Simulation summary

(1 1 0)-oriented In2GeTe surface (space group I-42d), film thickness 6.8 Å | PBEsol | electron affinity: 4.34 eV